When a neutral P vacancy (site 3 of 3) in Al4P3As (space group Cm) (32-atom cell, from the pure elements) is calculated with PBEsol, the formation enthalpy is 4.03 eV.